{"formula": "Pd2Si", "sg": "#129", "xc": "r2SCAN", "electrons per atom (filled shells, Pd 4d)": 9.3, "band centre from the Fermi level (filled shells, Pd 4d) [eV]": -4.06, "electrons per atom (filled shells, Si 3p)": 2.7, "band centre from the Fermi level (filled shells, Si 3p) [eV]": -4.71}
{"formula": "K3CmAs2S8", "sg": "C2/c", "xc": "r²SCAN+rVV10", "electrons per atom (filled shells, K 3p)": 6.0, "band centre from the valence band top (filled shells, K 3p) [eV]": -12.87, "electrons per atom (filled shells, Cm 6d)": 1.8, "electrons per atom (filled shells, Cm 5f)": 7.1, "band centre from the valence band top (filled shells, Cm 5f) [eV]": -2.33, "electrons per atom (filled shells, As 4s)": 1.4}
{"formula": "Ga3ZnLa6", "sg": "#11", "xc": "r2SCAN", "electrons per atom (filled shells, Ga 4s)": 1.2, "band centre from the Fermi level (filled shells, Ga 4s) [eV]": -5.88, "electrons per atom (filled shells, Ga 4p)": 2.0, "band centre from the Fermi level (filled shells, Ga 4p) [eV]": -1.44}
{"formula": "C12H11ClN2O3", "sg": "#4", "xc": "r²SCAN+rVV10", "electrons per atom (filled shells, C 2p)": 2.7, "band centre from the valence band top (filled shells, C 2p) [eV]": -5.29, "electrons per atom (filled shells, H 1s)": 0.6, "band centre from the valence band top (filled shells, H 1s) [eV]": -6.78, "electrons per atom (filled shells, O 2p)": 4.6, "band centre from the valence band top (filled shells, O 2p) [eV]": -4.38}
{"formula": "Zn9Ti2La", "sg": "#166", "xc": "r2SCAN", "electrons per atom (filled shells, La 5d)": 3.3, "band centre from the Fermi level (filled shells, La 5d) [eV]": -2.45, "electrons per atom (filled shells, La 4f)": 0.2, "band centre from the Fermi level (filled shells, La 4f) [eV]": -1.52, "electrons per atom (filled shells, Ti 3d)": 3.1, "band centre from the Fermi level (filled shells, Ti 3d) [eV]": -1.18}
{"formula": "Cs4Al2S5", "sg": "P-1", "xc": "r²SCAN+rVV10", "electrons per atom (filled shells, Cs 5p)": 5.9, "band centre from the valence band top (filled shells, Cs 5p) [eV]": -7.87, "electrons per atom (filled shells, Al 3p)": 1.7, "electrons per atom (filled shells, S 3p)": 5.0, "band centre from the valence band top (filled shells, S 3p) [eV]": -1.50}
{"formula": "Ga2Pd4LaCa", "sg": "#187", "xc": "r2SCAN", "electrons per atom (filled shells, La 5d)": 2.0, "band centre from the Fermi level (filled shells, La 5d) [eV]": -2.56, "electrons per atom (filled shells, La 4f)": 0.2, "band centre from the Fermi level (filled shells, La 4f) [eV]": -2.41, "electrons per atom (filled shells, Pd 4d)": 9.3, "band centre from the Fermi level (filled shells, Pd 4d) [eV]": -3.27}
{"formula": "GaCu8Ge2", "sg": "#71", "xc": "r2SCAN", "electrons per atom (filled shells, Ge 4s)": 1.6, "band centre from the Fermi level (filled shells, Ge 4s) [eV]": -9.44, "electrons per atom (filled shells, Ge 4p)": 3.5, "band centre from the Fermi level (filled shells, Ge 4p) [eV]": -4.16}
{"formula": "Ir5NiSc2B2", "sg": "#127", "xc": "r2SCAN", "electrons per atom (filled shells, B 2p)": 2.6, "band centre from the Fermi level (filled shells, B 2p) [eV]": -5.39}
{"formula": "Sn4PdIr3Ba2", "sg": "#115", "xc": "r2SCAN", "electrons per atom (filled shells, Ba 5p)": 6.0, "band centre from the Fermi level (filled shells, Ba 5p) [eV]": -13.28, "electrons per atom (filled shells, Ir 5d)": 8.3, "band centre from the Fermi level (filled shells, Ir 5d) [eV]": -2.28, "electrons per atom (filled shells, Pd 4d)": 9.4, "band centre from the Fermi level (filled shells, Pd 4d) [eV]": -3.24}
{"formula": "Y4CNS2", "sg": "#164", "xc": "r2SCAN", "electrons per atom (filled shells, Y 4d)": 1.7, "band centre from the Fermi level (filled shells, Y 4d) [eV]": -3.25, "electrons per atom (filled shells, C 2p)": 3.4, "band centre from the Fermi level (filled shells, C 2p) [eV]": -1.83, "electrons per atom (filled shells, N 2p)": 4.2, "band centre from the Fermi level (filled shells, N 2p) [eV]": -3.76}
{"formula": "IrZr6C4", "sg": "#63", "xc": "r2SCAN", "electrons per atom (filled shells, Zr 4d)": 2.8, "electrons per atom (filled shells, Ir 5d)": 8.0, "band centre from the Fermi level (filled shells, Ir 5d) [eV]": -3.00, "electrons per atom (filled shells, C 2p)": 3.3, "band centre from the Fermi level (filled shells, C 2p) [eV]": -2.67}
{"formula": "Cs2Co3N24", "sg": "#14", "xc": "r2SCAN", "electrons per atom (filled shells, Cs 5p)": 6.0, "band centre from the valence band top (filled shells, Cs 5p) [eV]": -7.95, "electrons per atom (filled shells, Co 3d)": 7.3, "band centre from the valence band top (filled shells, Co 3d) [eV]": -2.03, "electrons per atom (filled shells, N 2p)": 3.3, "band centre from the valence band top (filled shells, N 2p) [eV]": -5.57}
{"formula": "NbNi3Si2", "sg": "C2/m", "xc": "r2SCAN", "electrons per atom (filled shells, Nb 4d)": 4.4, "band centre from the Fermi level (filled shells, Nb 4d) [eV]": -2.69, "electrons per atom (filled shells, Ni 3d)": 8.9, "band centre from the Fermi level (filled shells, Ni 3d) [eV]": -2.57, "electrons per atom (filled shells, Si 3p)": 3.0, "band centre from the Fermi level (filled shells, Si 3p) [eV]": -4.46}
{"formula": "ScBiBa2S5", "sg": "#36", "xc": "r²SCAN+rVV10", "electrons per atom (filled shells, Ba 5p)": 6.0, "band centre from the valence band top (filled shells, Ba 5p) [eV]": -12.73, "electrons per atom (filled shells, Bi 6s)": 1.9, "band centre from the valence band top (filled shells, Bi 6s) [eV]": -10.51, "electrons per atom (filled shells, Bi 6p)": 2.2, "electrons per atom (filled shells, Sc 3d)": 1.6}
{"formula": "Ga2Sr8Ge", "sg": "#12", "xc": "r2SCAN", "electrons per atom (filled shells, Ge 4p)": 4.2, "band centre from the Fermi level (filled shells, Ge 4p) [eV]": -1.51}
{"formula": "Ga4Ir4Ni5", "sg": "#87", "xc": "r2SCAN", "electrons per atom (filled shells, Ga 4p)": 2.4, "band centre from the Fermi level (filled shells, Ga 4p) [eV]": -4.65}
{"formula": "CrCs2Br2Cl4", "sg": "#69", "xc": "r²SCAN+U+rVV10", "electrons per atom (filled shells, Cs 5p)": 6.0, "band centre from the Fermi level (filled shells, Cs 5p) [eV]": -6.03, "electrons per atom (filled shells, Cr 3d)": 4.5, "band centre from the Fermi level (filled shells, Cr 3d) [eV]": -2.11, "electrons per atom (filled shells, Br 4p)": 5.3, "band centre from the Fermi level (filled shells, Br 4p) [eV]": -1.30}
{"formula": "Ag5Se2F2", "sg": "#12", "xc": "r2SCAN", "electrons per atom (filled shells, Ag 4d)": 9.8, "band centre from the Fermi level (filled shells, Ag 4d) [eV]": -3.30, "electrons per atom (filled shells, Se 4p)": 4.7, "band centre from the Fermi level (filled shells, Se 4p) [eV]": -3.03, "electrons per atom (filled shells, F 2p)": 5.7, "band centre from the Fermi level (filled shells, F 2p) [eV]": -3.97}
{"formula": "ZnTi2P3O12", "sg": "#167", "xc": "r²SCAN+U", "electrons per atom (filled shells, O 2p)": 5.0, "band centre from the valence band top (filled shells, O 2p) [eV]": -5.72}
{"formula": "In2Pt4Y3", "sg": "#12", "xc": "r2SCAN", "electrons per atom (filled shells, Y 4d)": 1.9, "band centre from the Fermi level (filled shells, Y 4d) [eV]": -2.79, "electrons per atom (filled shells, Pt 5d)": 9.0, "band centre from the Fermi level (filled shells, Pt 5d) [eV]": -3.45, "electrons per atom (filled shells, In 5s)": 1.2, "band centre from the Fermi level (filled shells, In 5s) [eV]": -6.32}
{"formula": "CuMnLa2N", "sg": "#123", "xc": "r2SCAN", "electrons per atom (filled shells, La 5d)": 2.2, "band centre from the Fermi level (filled shells, La 5d) [eV]": -1.99, "electrons per atom (filled shells, La 4f)": 0.2, "band centre from the Fermi level (filled shells, La 4f) [eV]": -1.93, "electrons per atom (filled shells, Mn 3d)": 5.4, "band centre from the Fermi level (filled shells, Mn 3d) [eV]": -2.90}
{"formula": "CaTiW(PO4)3", "sg": "Cc", "xc": "r²SCAN+U", "electrons per atom (filled shells, O 2p)": 5.1, "band centre from the valence band top (filled shells, O 2p) [eV]": -5.53}
{"formula": "InZn6Ag", "sg": "#25", "xc": "r2SCAN", "electrons per atom (filled shells, In 5p)": 3.5, "band centre from the Fermi level (filled shells, In 5p) [eV]": -4.24}